First-principles data

Calculations on rhombohedral Zn$_2$SeTe (R3m) (-3% isotropic strain within the (0001) plane) with Stillinger-Weber (force field) (remark: without LO-TO splitting) yield a highest phonon wavenumber at q = 0 (without LO–TO splitting) of 325 1/cm.
Calculations on monoclinic Rb$_2$K$_2$Se$_3$S$_3$ (Cm) with PBE+D3(BJ) yield a theoretical band gap E$_g$ of 0.85 eV.
Calculations on orthorhombic HfTiO$_4$ (Pmmm) (+1.5% strain along [010], no Poisson relaxation) with PBE0 yield a theoretical lowest direct bandgap of 4.169 eV.
Calculations on trigonal Cd$_2$SSe (P3m1) with HSE06@PBE yield a theoretical band gap E$_g$ of 1.46 eV.
Calculations on monoclinic Ti$_6$TaVC$_4$ (Cm) with DFT-PBE yield a minimum first-shell coordination distance d$_{min}$ of Ti of 2.086 Å and a longest center-to-vertex distance in the Ti coordination polyhedron of 2.130 Å.
Calculations on tetragonal LaPdInO$_4$ (I4mm) with DFT-PBE yield a unit-cell parameter a of 3.990 Å, a c-axis lattice parameter of 12.16 Å, a calculated density of 7.274 g/cm^3 and an average nearest-neighbor distance ⟨d$_{NN}$⟩ of 2.170 Å.
With r2SCAN+SOC, we obtain for orthorhombic TiZrGe (Cmcm) (under biaxial strain of +2.4% in the (001) plane, other dimensions fixed) a theoretical band gap E$_g$ of 0.00 eV.
Calculations on monoclinic Mg$_3$N$_2$O$_8$ (P2$_1$/c) (uniaxial strain ε = +2% along [001]) with DFT-PBE yield a theoretical lowest direct bandgap of 5.049 eV.
With PET-OMat-S (machine-learned potential), we obtain for orthorhombic GeSi$_2$O$_6$ (C222) (+2% isotropic strain within the (100) plane) a mean atomic volume of 15.2 A^3/atom.
Calculations on monoclinic CoPt$_3$Si$_4$ (Pm) with DFT-PBEsol yield a density of states within about 0.2 eV of the Fermi energy of 0.264 states/eV per atom.
With PET-OMat-S (machine-learned potential), we obtain for MgZn4O5 (P3m1) (+1% uniaxial strain along [1-100]) a strain energy E$_s$ of 0.483 meV atom⁻¹ and a uniaxial tensile stress (negative in compression) of 1.262 GPa.
With WC, we obtain for the sodium indium scandium fluoride Na2InScF6 (Fm-3m) a theoretical band gap E$_g$ of 2.53 eV.
With DFT-PBE, we obtain for monoclinic Fe$_4$PtNi$_3$ (C2/m) (+0.5% isotropic strain within the (001) plane) a density of states within about 0.2 eV of the Fermi energy of 0.644 states/eV per atom, a spin polarisation in the vicinity of the Fermi level of -47.85 %, a maximum atom-resolved spin moment of 2.738 μB, a strain energy E$_s$ of 0.454 meV atom⁻¹ and an average in-plane stress (tensile positive) of 1.318 GPa.
Calculations on zinc-blende GaN (F-43m) (+1.6% biaxial strain in the (001) plane) with GFN1-xTB (tight binding) yield a strain energy E$_s$ of 3.022 meV atom⁻¹ and an average in-plane stress (tensile positive) of 2.308 GPa.
Calculations on trigonal Al$_2$GaNP$_2$ (P3m1) with DFT-PBE yield a mean atomic volume of 17.7 A^3/atom.
With DFT-PBE, we obtain for orthorhombic CuGaAsCl (I2$_1$2$_1$2$_1$) (remark: doubtful: the gap is so narrow that the bands may be inverted) a m$_h$* (harmonic average over directions) of 0.511 m_e.